Relaxed structures from a DFT study of Al on Si's site near the interface of SiO2 on the polar faces of 4H-SiC

They can include metastable forms and reference structures, such as a clean host or a free molecule. Learned potentials proposed many of the starting structures, and made any amorphous part.

A periodic cell (AlC91H8O63Si119, net moment 1 μB), relaxed in HSE06:
282
Lattice="11.0972 0 0 -0.4268 11.089 0 -0.8096 0.6209 25.9901" pbc="T T T"
C 4.061 4.635 0.514
C 3.17 7.627 0.641
C 7.965 1.05 0.743
C 4.938 1.634 0.657
C 0.971 5.302 0.734
C 6.157 6.865 0.715
C 8.274 9.034 0.713
C 10.853 0.116 0.78
C 1.888 2.383 0.772
C 10.015 3.054 0.804
C 7.033 3.892 0.791
C 9.186 6.07 0.816
C 0.184 8.292 0.817
C 5.307 9.819 0.792
C 2.32 10.563 0.772
Si 3.63 2.898 1.242
Si 2.753 5.853 1.18
Si 5.737 5.131 1.303
Si 4.878 8.088 1.343
Si 7.035 10.329 1.282
Si 1.461 0.663 1.393
Si 6.598 2.177 1.363
Si 0.608 3.581 1.397
Si 8.738 4.322 1.402
Si -0.225 6.586 1.446
Si 7.855 7.324 1.358
Si 1.896 8.821 1.355
Si 9.982 9.502 1.388
Si 4.036 11.045 1.371
Si 9.635 1.367 1.51
C 2.751 5.843 3.131
C 6.594 2.153 3.246
C 3.621 2.899 3.169
C 5.727 5.113 3.203
C 7.876 7.321 3.24
C 4.878 8.074 3.225
C 1.905 8.807 3.241
C 7.035 10.315 3.199
C 4.036 11.037 3.249
C 1.469 0.669 3.27
C 9.602 1.389 3.343
C 0.62 3.61 3.273
C 8.736 4.359 3.272
C -0.221 6.573 3.298
C 9.999 9.523 3.268
Si 5.309 3.388 3.848
Si 2.342 4.126 3.826
Si 4.448 6.343 3.828
Si 6.592 8.574 3.84
Si 6.171 0.43 3.868
Si 3.186 1.18 3.862
Si 0.211 1.896 3.928
Si 8.298 2.634 3.896
Si 10.445 4.845 3.898
Si 7.437 5.596 3.859
Si 1.498 7.073 3.856
Si 9.581 7.806 3.894
Si 3.607 9.309 3.871
Si 0.618 10.027 3.886
Si 8.726 10.751 3.906
C 5.312 3.382 5.747
C 2.343 4.125 5.736
C 7.441 5.597 5.749
C 4.452 6.345 5.73
C 1.493 7.074 5.749
C 6.589 8.567 5.738
C 6.169 0.417 5.758
C 3.184 1.173 5.763
C 0.201 1.897 5.8
C 8.296 2.633 5.775
C 10.442 4.85 5.774
C 9.583 7.808 5.774
C 3.606 9.305 5.763
C 0.62 10.03 5.778
C 8.723 10.755 5.784
Si 1.482 0.669 6.406
Si 9.578 1.396 6.388
Si 6.584 2.138 6.379
Si 3.612 2.893 6.388
Si 0.639 3.629 6.382
Si 8.726 4.362 6.373
Si 5.727 5.113 6.361
Si 2.762 5.844 6.382
Si -0.216 6.58 6.37
Si 7.862 7.33 6.363
Si 4.883 8.069 6.373
Si 1.906 8.799 6.39
Si 10.009 9.533 6.402
Si 7.014 10.278 6.4
Si 4.037 11.026 6.394
C 5.723 5.114 8.242
C -0.213 6.584 8.245
C 7.859 7.336 8.238
C 1.478 0.671 8.294
C 9.576 1.393 8.259
C 6.579 2.128 8.259
C 3.612 2.886 8.285
C 0.643 3.629 8.26
C 8.729 4.359 8.25
C 2.757 5.841 8.276
C 4.884 8.066 8.266
C 1.904 8.799 8.277
C 10.008 9.537 8.285
C 7.013 10.282 8.289
C 4.034 11.021 8.289
Si 10.037 3.108 8.849
Si 6.987 3.859 8.831
Si 9.161 6.119 8.817
Si 7.873 0.921 8.917
Si 4.881 1.652 8.941
Si 1.909 2.402 8.925
Si 4.031 4.609 8.915
Si 1.051 5.348 8.908
Si 6.16 6.834 8.889
Si 3.184 7.566 8.913
Si 0.196 8.303 8.9
Si 8.293 9.05 8.908
Si 5.308 9.785 8.929
Si 2.331 10.523 8.917
Si -0.665 11.268 8.91
C 10.05 3.094 10.715
C 6.979 3.851 10.68
C 9.164 6.12 10.665
C 7.878 0.927 10.819
C 1.906 2.41 10.829
C 4.035 4.608 10.82
C 1.048 5.341 10.815
C 6.16 6.831 10.784
C 3.184 7.565 10.808
C 0.189 8.295 10.789
C 8.291 9.047 10.803
C 5.31 9.784 10.83
C 2.326 10.524 10.803
C -0.67 11.275 10.8
C 4.878 1.651 10.867
Si 8.721 4.363 11.08
Si 1.472 0.674 11.408
Si 6.605 2.164 11.446
Si 5.767 5.094 11.382
Si 2.76 5.843 11.448
Si -0.258 6.561 11.393
Si 7.874 7.303 11.381
Si 1.894 8.797 11.415
Si 10.01 9.542 11.398
Si 9.584 1.423 11.459
Si 3.6 2.9 11.5
Si 0.604 3.622 11.458
Si 4.889 8.059 11.471
Si 7.019 10.287 11.462
Si 4.023 10.996 11.482
C 8.764 4.309 12.806
C 1.479 0.676 13.264
C 5.815 5.074 13.259
C 2.773 5.839 13.348
C -0.277 6.518 13.292
C 8.002 7.159 13.256
C 1.866 8.793 13.288
C 10.017 9.559 13.263
C 7.044 10.343 13.325
C 9.597 1.453 13.431
C 6.62 2.187 13.374
C 0.567 3.621 13.409
C 4.848 8.018 13.366
C 4.023 10.975 13.401
C 3.582 2.917 13.46
Si 10.2 4.786 13.846
Si 7.628 5.403 13.807
Si 8.357 2.859 13.875
Si 4.537 6.295 13.907
Si 1.43 7.068 13.893
Si 9.626 7.826 13.872
Si 0.616 10.047 13.884
Si 8.727 10.778 13.943
Si 6.177 0.438 13.96
Si 3.166 1.141 13.962
Si 0.231 1.87 13.996
Si 5.345 3.412 13.956
Si 2.244 4.19 14.042
Si 3.548 9.203 14.02
Al 6.606 8.561 14.089
C 8.715 4.386 15.122
H 1.269 7.133 15.34
O 4.791 6.157 15.535
O 9.624 7.957 15.492
O 0.68 10.214 15.526
O 6.066 0.47 15.576
O 2.958 1.027 15.591
O 5.52 3.632 15.582
O 3.331 8.936 15.642
O 8.782 10.514 15.571
O 0.437 1.657 15.654
O 1.991 4.486 15.657
O 7.092 8.51 15.757
Si 1.536 0.541 16.22
H 8.686 4.432 16.207
Si 8.568 9.006 16.178
Si 5.187 4.916 16.51
Si 6.229 0.78 17.138
H 10.404 1.764 17.083
Si 2.406 5.138 17.091
O 2.462 6.752 17.085
Si 3.092 8.25 17.108
O 7.465 1.801 17.318
O 3.884 4.566 17.395
O 6.274 5.276 17.641
O 4.899 1.498 17.737
O 8.912 8.978 17.738
O 4.552 8.208 17.785
O 1.231 11.487 17.82
O 10.03 1.562 17.949
O 6.078 10.443 17.858
O 2.087 9.092 18.057
O 1.516 4.596 18.326
Si 8.62 2.173 18.384
O 8.728 3.795 18.51
Si 5.612 9.089 18.613
O 8.98 6.491 18.712
Si 8.448 8.009 18.939
Si 1.493 10.314 18.937
O 6.835 8.11 18.992
Si 4.561 2.233 19.143
Si 5.885 5.054 19.239
O 2.998 2.614 19.283
O 5.48 3.506 19.428
Si 8.707 5.089 19.484
Si 1.893 3.72 19.651
H 4.841 5.964 19.701
O 0.093 10.02 19.677
O 8.187 1.475 19.779
O 4.907 9.562 19.977
O 7.228 5.252 20.118
O 2.543 10.651 20.143
O 0.537 3.019 20.188
O 4.977 1.168 20.274
O 9.07 8.583 20.301
O 9.787 4.857 20.655
Si 4.09 10.764 20.653
Si -0.987 9.693 20.832
O 2.442 4.67 20.874
Si 8.687 1.171 21.279
Si -0.505 3.605 21.294
O 9.259 10.984 21.31
O 9.556 2.463 21.739
O 1.062 6.705 21.771
O -0.22 9.028 22.096
O 7.363 0.944 22.206
Si 1.664 5.253 22.176
O 4.54 10.682 22.208
O 0.425 4.223 22.489
Si 0.205 7.639 22.775
Si 5.636 11.533 23.06
O 9.981 6.796 23.227
O 2.544 5.498 23.512
O 5.227 1.569 23.836
O 8.836 4.465 24.129
O 1.154 7.914 24.062
O 4.128 3.702 24.244
O 9.757 2.035 24.342
O 5.08 5.999 24.328
O 3.938 8.19 24.29
O 6.678 8.253 24.305
O 6.174 10.66 24.296
O 2.634 1.585 24.384
O 2.381 10.119 24.352
O 8.717 10.38 24.361
O 0.003 11.258 24.354
Si 9.596 5.88 24.493
Si 3.686 5.176 24.617
Si 4.088 2.204 24.76
Si 5.32 7.52 24.839
Si 2.443 8.566 24.783
Si 7.317 9.68 24.849
Si 1.502 11.327 24.92
Si 9.635 11.633 24.909
Si 8.798 3.126 25.071
O -0.096 5.668 25.314
O 7.446 2.15 25.359
O 8.557 6.765 25.375
H 0.996 3.011 25.669
H 6.254 4.5 25.687
H -0.645 8.868 25.713
H 4.469 10.451 25.689

A periodic cell (AlC91H8O63Si119, charge -1), relaxed in HSE06:
282
Lattice="11.0972 0 0 -0.4268 11.089 0 -0.8096 0.6209 25.9901" pbc="T T T"
C 4.057 4.631 0.512
C 3.166 7.623 0.64
C 7.962 1.046 0.742
C 4.934 1.63 0.655
C 0.967 5.298 0.733
C 6.152 6.861 0.713
C 8.27 9.03 0.71
C 10.849 0.111 0.779
C 1.885 2.378 0.771
C 10.012 3.05 0.802
C 7.029 3.888 0.789
C 9.181 6.066 0.814
C 0.18 8.287 0.815
C 5.303 9.815 0.79
C 2.316 10.559 0.771
Si 3.626 2.894 1.244
Si 2.749 5.849 1.183
Si 5.733 5.127 1.305
Si 4.873 8.084 1.345
Si 7.031 10.325 1.284
Si 1.457 0.659 1.394
Si 6.595 2.173 1.364
Si 0.605 3.576 1.398
Si 8.734 4.318 1.403
Si -0.229 6.582 1.447
Si 7.851 7.32 1.359
Si 1.892 8.816 1.357
Si 9.978 9.497 1.389
Si 4.033 11.04 1.373
Si 9.631 1.363 1.511
C 2.748 5.839 3.129
C 6.591 2.148 3.244
C 3.618 2.894 3.167
C 5.724 5.109 3.2
C 7.872 7.317 3.238
C 4.874 8.07 3.223
C 1.902 8.802 3.239
C 7.031 10.31 3.197
C 4.032 11.033 3.247
C 1.466 0.664 3.268
C 9.599 1.384 3.34
C 0.616 3.605 3.27
C 8.732 4.354 3.269
C -0.225 6.568 3.296
C 9.995 9.518 3.265
Si 2.339 4.122 3.829
Si 4.445 6.338 3.831
Si 6.588 8.569 3.844
Si 6.168 0.425 3.871
Si 3.182 1.175 3.865
Si 0.208 1.891 3.93
Si 8.295 2.63 3.899
Si 5.306 3.384 3.851
Si 10.442 4.84 3.9
Si 7.434 5.592 3.862
Si 1.494 7.068 3.859
Si 9.577 7.801 3.897
Si 3.603 9.304 3.874
Si 0.614 10.022 3.889
Si 8.722 10.746 3.908
C 5.309 3.377 5.745
C 2.341 4.121 5.732
C 7.438 5.593 5.747
C 4.449 6.34 5.728
C 1.49 7.069 5.747
C 6.586 8.562 5.737
C 6.166 0.412 5.756
C 3.181 1.168 5.761
C 0.198 1.893 5.796
C 8.293 2.627 5.771
C 10.44 4.845 5.771
C 9.58 7.803 5.772
C 3.603 9.3 5.762
C 0.616 10.025 5.777
C 8.719 10.75 5.781
Si 1.478 0.664 6.41
Si 9.575 1.39 6.391
Si 6.581 2.134 6.383
Si 3.609 2.888 6.393
Si 0.637 3.624 6.385
Si 8.724 4.357 6.377
Si 5.725 5.109 6.367
Si 2.759 5.839 6.387
Si -0.22 6.574 6.376
Si 7.859 7.324 6.371
Si 4.881 8.063 6.38
Si 1.903 8.794 6.395
Si 10.005 9.527 6.408
Si 7.011 10.273 6.406
Si 4.034 11.022 6.399
C 8.727 4.353 8.245
C 5.722 5.111 8.241
C -0.216 6.578 8.242
C 7.857 7.33 8.238
C 1.475 0.666 8.291
C 9.573 1.386 8.254
C 6.576 2.123 8.257
C 3.61 2.882 8.283
C 0.642 3.624 8.254
C 2.755 5.837 8.274
C 4.882 8.062 8.266
C 1.901 8.794 8.275
C 10.004 9.531 8.284
C 7.009 10.277 8.288
C 4.031 11.017 8.287
Si 6.987 3.856 8.837
Si 9.158 6.112 8.829
Si 7.87 0.915 8.922
Si 4.879 1.648 8.945
Si 1.906 2.397 8.928
Si 10.037 3.1 8.85
Si 4.03 4.606 8.92
Si 1.048 5.342 8.913
Si 6.16 6.831 8.902
Si 3.181 7.562 8.919
Si 0.191 8.297 8.906
Si 8.288 9.042 8.92
Si 5.305 9.78 8.937
Si 2.327 10.518 8.921
Si -0.67 11.262 8.914
C 10.052 3.086 10.701
C 6.978 3.847 10.679
C 9.158 6.115 10.666
C 7.874 0.923 10.816
C 1.904 2.404 10.826
C 4.034 4.605 10.817
C 1.046 5.335 10.812
C 6.16 6.831 10.789
C 3.18 7.562 10.807
C 0.184 8.289 10.786
C 8.284 9.04 10.806
C 5.304 9.78 10.83
C 2.321 10.519 10.801
C -0.674 11.269 10.797
C 4.876 1.647 10.864
Si 8.731 4.349 11.088
Si 1.465 0.668 11.41
Si 6.604 2.164 11.45
Si 5.768 5.095 11.39
Si 2.757 5.839 11.45
Si -0.265 6.554 11.401
Si 7.879 7.291 11.425
Si 1.886 8.791 11.418
Si 10.001 9.535 11.403
Si 9.58 1.42 11.459
Si 3.598 2.898 11.5
Si 0.599 3.616 11.456
Si 4.885 8.056 11.486
Si 7.014 10.282 11.475
Si 4.019 10.992 11.484
C 8.743 4.312 12.806
C 1.47 0.671 13.263
C 5.813 5.083 13.262
C 2.771 5.837 13.346
C -0.275 6.519 13.294
C 7.943 7.211 13.284
C 1.851 8.792 13.287
C 10.001 9.55 13.26
C 7.024 10.348 13.328
C 9.588 1.448 13.426
C 6.612 2.192 13.371
C 0.562 3.616 13.404
C 4.829 8.032 13.371
C 4.013 10.977 13.398
C 3.578 2.916 13.455
Si 10.191 4.783 13.834
Si 7.651 5.429 13.775
Si 6.175 0.438 13.949
Si 8.357 2.869 13.865
Si 5.346 3.421 13.947
Si 4.537 6.303 13.898
Si 1.419 7.059 13.884
Si 9.589 7.796 13.851
Si 0.596 10.036 13.878
Si 8.713 10.772 13.932
Si 3.159 1.139 13.954
Si 0.219 1.867 13.986
Si 2.24 4.188 14.031
Si 3.538 9.197 14.01
Al 6.637 8.512 14.063
C 8.722 4.39 15.12
H 1.275 7.126 15.333
O 4.772 6.157 15.535
O 9.599 7.957 15.479
O 0.672 10.21 15.524
O 6.048 0.491 15.571
O 2.949 1.03 15.587
O 5.505 3.628 15.581
O 3.314 8.944 15.641
O 8.781 10.523 15.564
O 0.424 1.654 15.65
O 1.997 4.479 15.654
O 7.054 8.555 15.778
Si 1.526 0.538 16.206
H 8.708 4.434 16.204
Si 8.545 9.01 16.159
Si 5.181 4.917 16.498
Si 6.214 0.793 17.125
H 10.386 1.746 17.061
Si 2.407 5.138 17.081
O 2.456 6.751 17.093
Si 3.083 8.251 17.095
O 7.449 1.814 17.323
O 3.884 4.57 17.402
O 6.269 5.272 17.636
O 4.887 1.514 17.735
O 8.912 8.986 17.725
O 4.54 8.214 17.784
O 1.224 11.488 17.811
O 10.022 1.574 17.939
O 6.059 10.464 17.863
O 2.08 9.087 18.059
O 1.513 4.597 18.321
Si 8.612 2.179 18.376
O 8.722 3.799 18.521
Si 5.606 9.097 18.597
O 8.974 6.5 18.714
Si 8.443 8.022 18.918
Si 1.489 10.317 18.924
O 6.831 8.121 18.984
Si 4.554 2.242 19.141
Si 5.872 5.061 19.228
O 2.989 2.613 19.294
O 5.466 3.516 19.443
Si 8.694 5.099 19.483
Si 1.885 3.725 19.644
H 4.832 5.975 19.691
O 0.094 10.027 19.68
O 8.188 1.479 19.776
O 4.907 9.562 19.974
O 7.214 5.262 20.115
O 2.541 10.656 20.134
O 0.525 3.031 20.186
O 4.975 1.173 20.27
O 9.063 8.593 20.29
Si 4.088 10.767 20.639
O 9.771 4.868 20.662
Si -0.993 9.697 20.823
O 2.433 4.672 20.873
Si 8.684 1.175 21.272
Si -0.517 3.615 21.289
O 9.258 10.989 21.312
O 9.55 2.469 21.74
O 1.057 6.708 21.771
O -0.233 9.028 22.093
O 7.361 0.948 22.203
Si 1.656 5.254 22.174
O 4.534 10.686 22.2
O 0.414 4.228 22.488
Si 0.196 7.642 22.772
Si 5.631 11.533 23.051
O 9.975 6.794 23.227
O 2.537 5.496 23.511
O 5.224 1.567 23.835
O 8.833 4.461 24.128
O 1.146 7.916 24.06
O 4.12 3.699 24.242
O 9.755 2.032 24.341
O 5.074 5.995 24.326
O 3.931 8.185 24.288
O 6.67 8.25 24.304
O 6.169 10.656 24.287
O 2.63 1.58 24.382
O 2.377 10.115 24.352
O 8.711 10.377 24.36
O -0.001 11.254 24.354
Si 9.592 5.877 24.492
Si 3.678 5.173 24.617
Si 4.084 2.2 24.76
Si 5.314 7.516 24.839
Si 2.437 8.563 24.784
Si 7.311 9.678 24.847
Si 1.499 11.323 24.921
Si 9.631 11.629 24.909
Si 8.796 3.122 25.071
O -0.099 5.666 25.312
O 7.444 2.145 25.356
O 8.551 6.76 25.372
H 0.992 3.007 25.667
H 6.25 4.496 25.685
H -0.649 8.864 25.711
H 4.465 10.447 25.687

A periodic cell (AlC91H8O63Si119, charge +1), relaxed in HSE06:
282
Lattice="11.0972 0 0 -0.4268 11.089 0 -0.8096 0.6209 25.9901" pbc="T T T"
C 4.049 4.649 0.525
C 4.925 1.649 0.668
C 0.955 5.315 0.746
C 6.143 6.88 0.726
C 3.155 7.64 0.651
C 8.261 9.049 0.727
C 10.838 0.131 0.795
C 7.95 1.065 0.758
C 1.873 2.398 0.786
C 9.999 3.068 0.819
C 7.019 3.907 0.806
C 9.171 6.084 0.827
C 0.167 8.307 0.831
C 5.293 9.834 0.803
C 2.305 10.578 0.782
Si 3.615 2.914 1.249
Si 2.738 5.866 1.186
Si 5.722 5.147 1.311
Si 4.862 8.103 1.347
Si 7.022 10.345 1.29
Si 1.446 0.679 1.402
Si 6.583 2.193 1.373
Si 0.592 3.595 1.408
Si 8.724 4.336 1.413
Si 7.84 7.339 1.366
Si 1.882 8.836 1.359
Si 9.966 9.519 1.4
Si 4.021 11.06 1.377
Si 9.62 1.382 1.523
Si -0.24 6.6 1.456
C 2.732 5.856 3.144
C 3.602 2.915 3.183
C 5.711 5.129 3.215
C 4.861 8.09 3.231
C 1.888 8.822 3.249
C 7.02 10.333 3.213
C 1.451 0.686 3.285
C 6.579 2.17 3.262
C 0.6 3.624 3.29
C 8.719 4.374 3.289
C -0.239 6.587 3.312
C 7.859 7.336 3.252
C 9.981 9.541 3.284
C 4.019 11.054 3.258
C 9.586 1.408 3.361
Si 2.319 4.14 3.839
Si 4.429 6.359 3.829
Si 6.574 8.592 3.841
Si 6.154 0.446 3.872
Si 3.168 1.195 3.867
Si 0.193 1.913 3.944
Si 8.282 2.651 3.909
Si 5.291 3.404 3.854
Si 10.428 4.859 3.91
Si 7.42 5.612 3.865
Si 1.481 7.089 3.859
Si 9.565 7.822 3.899
Si 3.59 9.324 3.871
Si 0.602 10.043 3.892
Si 8.71 10.774 3.922
C 4.429 6.362 5.733
C 6.569 8.588 5.741
C 6.151 0.434 5.766
C 3.165 1.187 5.772
C 0.181 1.914 5.827
C 8.278 2.652 5.8
C 5.29 3.398 5.756
C 2.311 4.137 5.764
C 10.421 4.864 5.799
C 7.421 5.615 5.764
C 1.475 7.09 5.755
C 9.566 7.827 5.783
C 3.588 9.321 5.765
C 0.604 10.046 5.787
C 8.708 10.786 5.813
Si 1.467 0.68 6.413
Si 9.565 1.428 6.423
Si 6.562 2.152 6.381
Si 3.59 2.905 6.391
Si 0.605 3.639 6.417
Si 8.705 4.381 6.381
Si 5.701 5.132 6.353
Si 2.74 5.86 6.384
Si -0.232 6.599 6.371
Si 7.841 7.354 6.356
Si 4.863 8.087 6.368
Si 1.891 8.815 6.388
Si 9.994 9.552 6.406
Si 6.995 10.298 6.403
Si 4.018 11.04 6.393
C 5.69 5.137 8.237
C 7.834 7.366 8.232
C 1.466 0.68 8.306
C 9.564 1.44 8.333
C 6.558 2.141 8.269
C 3.587 2.897 8.289
C 0.592 3.634 8.336
C 8.691 4.394 8.29
C 2.733 5.853 8.28
C -0.227 6.6 8.252
C 4.864 8.084 8.264
C 1.892 8.811 8.277
C 9.994 9.557 8.29
C 6.996 10.303 8.294
C 4.019 11.031 8.289
Si 6.933 3.88 8.806
Si 9.14 6.171 8.794
Si 7.854 0.931 8.933
Si 4.856 1.657 8.936
Si 1.896 2.401 8.94
Si 9.972 3.165 8.933
Si 4.001 4.62 8.908
Si 1.037 5.362 8.922
Si 6.137 6.858 8.876
Si 3.168 7.577 8.912
Si 0.188 8.323 8.895
Si 8.278 9.075 8.905
Si 5.294 9.798 8.929
Si 2.322 10.528 8.92
Si -0.669 11.277 8.925
C 9.14 6.198 10.646
C 6.905 3.871 10.665
C 7.88 0.933 10.83
C 1.927 2.385 10.838
C 4.005 4.606 10.815
C 1.041 5.33 10.824
C 6.144 6.849 10.773
C 3.176 7.562 10.807
C 0.192 8.293 10.776
C 8.286 9.072 10.8
C 5.307 9.788 10.829
C 2.331 10.513 10.806
C -0.651 11.252 10.809
C 4.876 1.646 10.856
C 10.016 3.118 11.017
Si 8.533 4.548 10.991
Si 1.488 0.651 11.426
Si 6.59 2.151 11.426
Si 5.707 5.129 11.351
Si -0.246 6.572 11.373
Si 7.843 7.355 11.377
Si 1.893 8.79 11.421
Si 10.015 9.52 11.406
Si 9.598 1.325 11.507
Si 3.617 2.889 11.511
Si 0.695 3.604 11.504
Si 2.753 5.847 11.455
Si 4.872 8.071 11.477
Si 7.009 10.288 11.477
Si 4.024 10.99 11.486
C 9.29 3.797 12.352
C 5.82 5.071 13.221
C -0.255 6.484 13.245
C 7.971 7.187 13.233
C 1.509 0.637 13.275
C 6.65 2.178 13.32
C 1.869 8.765 13.292
C 10.03 9.496 13.266
C 7.051 10.322 13.331
C 0.676 3.564 13.438
C 2.793 5.815 13.355
C 4.843 8.022 13.362
C 4.042 10.961 13.399
C 9.646 1.336 13.461
C 3.637 2.895 13.474
Si 10.309 4.717 13.633
Si 8.425 2.746 13.656
Si 7.512 5.554 13.767
Si 9.633 7.752 13.846
Si 5.398 3.394 13.95
Si 4.534 6.31 13.903
Si 1.439 7.032 13.887
Si 0.626 10.005 13.897
Si 6.204 0.417 13.95
Si 3.197 1.112 13.976
Si 0.275 1.816 14.017
Si 3.552 9.185 14.024
Si 8.744 10.691 13.965
Si 2.316 4.16 14.078
Al 6.623 8.518 14.069
C 8.701 4.38 14.663
H 1.247 7.083 15.332
O 4.841 6.141 15.515
O 9.605 7.859 15.468
O 0.693 10.185 15.534
O 6.087 0.507 15.558
O 2.98 0.997 15.599
O 5.627 3.654 15.559
O 3.336 8.922 15.643
O 8.804 10.434 15.581
O 0.464 1.626 15.67
O 2.039 4.46 15.675
H 8.64 4.44 15.752
O 7.086 8.462 15.753
Si 1.562 0.505 16.238
Si 8.569 8.925 16.176
Si 5.233 4.911 16.51
Si 6.262 0.774 17.131
H 10.445 1.732 17.127
Si 2.449 5.121 17.108
O 2.502 6.732 17.068
Si 3.111 8.239 17.116
O 7.507 1.785 17.303
O 3.931 4.543 17.378
O 6.318 5.278 17.634
O 4.935 1.495 17.73
O 8.947 8.922 17.725
O 4.573 8.201 17.783
O 6.103 10.426 17.828
O 1.259 11.462 17.832
O 10.055 1.526 17.983
O 2.097 9.065 18.065
O 1.561 4.587 18.342
Si 8.645 2.161 18.389
O 8.765 3.786 18.465
Si 5.643 9.079 18.606
O 9.015 6.467 18.704
Si 8.475 7.979 18.941
O 6.861 8.092 18.979
Si 1.513 10.289 18.954
Si 4.598 2.223 19.143
Si 5.928 5.042 19.238
O 3.039 2.613 19.29
O 5.523 3.495 19.412
Si 8.748 5.062 19.468
Si 1.929 3.709 19.673
H 4.881 5.952 19.694
O 0.112 10.007 19.691
O 8.186 1.495 19.788
O 4.95 9.561 19.972
O 7.273 5.227 20.112
O 2.574 10.627 20.147
O 0.579 2.994 20.201
O 5.008 1.155 20.269
O 9.092 8.56 20.3
O 9.825 4.822 20.636
Si 4.121 10.752 20.653
Si -0.981 9.682 20.837
O 2.462 4.67 20.891
Si 8.691 1.166 21.283
Si -0.474 3.578 21.298
O 9.247 10.966 21.295
O 9.586 2.44 21.746
O 1.057 6.7 21.78
O -0.221 9.029 22.11
O 7.37 0.951 22.217
Si 1.668 5.253 22.186
O 4.559 10.675 22.211
O 0.44 4.211 22.496
Si 0.2 7.637 22.783
Si 5.638 11.542 23.067
O 9.973 6.797 23.235
O 2.54 5.508 23.525
O 5.214 1.575 23.832
O 8.815 4.479 24.143
O 1.146 7.914 24.074
O 4.132 3.715 24.26
O 5.074 6.013 24.343
O 3.928 8.206 24.302
O 6.668 8.268 24.319
O 6.169 10.681 24.316
O 2.625 1.6 24.396
O 9.737 2.05 24.357
O 2.363 10.13 24.362
O 8.71 10.39 24.377
O -0.011 11.28 24.366
Si 9.581 5.891 24.503
Si 3.682 5.188 24.627
Si 4.083 2.214 24.764
Si 5.31 7.535 24.847
Si 2.43 8.577 24.789
Si 7.308 9.694 24.86
Si 1.49 11.343 24.927
Si 9.621 11.649 24.92
Si 8.779 3.14 25.083
O -0.113 5.673 25.329
O 7.426 2.168 25.376
O 8.547 6.781 25.387
H 0.978 3.028 25.682
H 6.241 4.515 25.702
H -0.667 8.883 25.727
H 4.458 10.468 25.7
